{"formula": "tetragonal Ga₂Ni₂Ca", "sg": "P4/nmm, No. 129", "xc": "HSE06", "density of states within about 0.2 eV of the Fermi energy [states/eV per atom]": 0.446}
{"formula": "tetragonal CrTa₂", "sg": "I4/mmm, No. 139", "case": "(001) facet, film 19.3 angstroms in thickness", "xc": "PBEsol", "density of states within about 0.2 eV of the Fermi energy [states/eV per atom]": 0.962}
{"formula": "orthorhombic Al₄Np", "sg": "Imma, No. 74", "xc": "r2SCAN", "remark": "not the ground state", "density of states within about 0.2 eV of the Fermi energy [states/eV per atom]": 0.367, "degree of spin polarisation around EF [%]": 16.16, "maximum local spin moment [μB]": 3.578}
{"formula": "tetragonal CoRhP", "sg": "P4/nmm, No. 129", "xc": "r2SCAN+rVV10", "density of states within about 0.2 eV of the Fermi energy [states/eV per atom]": 0.730}
{"formula": "tetragonal VO", "sg": "P4/nmm, No. 129", "case": "(001) facet, film 8.9 angstroms in thickness", "xc": "mBEEF", "density of states within about 0.2 eV of the Fermi energy [states/eV per atom]": 0.408, "degree of spin polarisation around EF [%]": 30.12, "maximum local spin moment [μB]": 1.575}
{"formula": "tetragonal MoTi₃C₄", "sg": "I4/mmm, No. 139", "xc": "HSE06", "density of states within about 0.2 eV of the Fermi energy [states/eV per atom]": 0.231}
{"formula": "Au5Ag4", "sg": "I4/mmm", "case": "(100) surface, 17.3 Å film", "xc": "PBEsol", "remark": "doubtful", "density of states within about 0.2 eV of the Fermi energy [states/eV per atom]": 0.323}
{"formula": "tetragonal NiRu₂Sc₃", "sg": "P4/mmm, No. 123", "case": "(110) facet, film 9.0 angstroms in thickness", "xc": "PBEsol", "density of states within about 0.2 eV of the Fermi energy [states/eV per atom]": 0.785}
{"formula": "Cu₂YLaSi₂", "case": "(112̄0) thin film, thickness: approx. 8 Å, indexing: ordered cell, substitution: Ag for outermost Cu", "xc": "HSE06", "density of states within about 0.2 eV of the Fermi energy [states/eV per atom]": 0.210}
{"formula": "rhombohedral Gd₂CCl", "sg": "R3̄m, No. 166", "xc": "r2SCAN", "density of states within about 0.2 eV of the Fermi energy [states/eV per atom]": 0.256, "⟨vF⟩ [10⁵ m/s]": 5.095, "degree of spin polarisation around EF [%]": -11.62, "maximum local spin moment [μB]": 7.093}
{"formula": "Ni₆Y₂B", "case": "(111) thin film, thickness: approx. 9 Å, indexing: ordered cell, substitution: La for outermost Y", "xc": "PBEsol", "density of states within about 0.2 eV of the Fermi energy [states/eV per atom]": 0.574}
{"formula": "Sc2TiB6", "sg": "P6/mmm", "case": "(10-10) surface, 13.9 Å film", "xc": "PBEsol", "density of states within about 0.2 eV of the Fermi energy [states/eV per atom]": 0.320}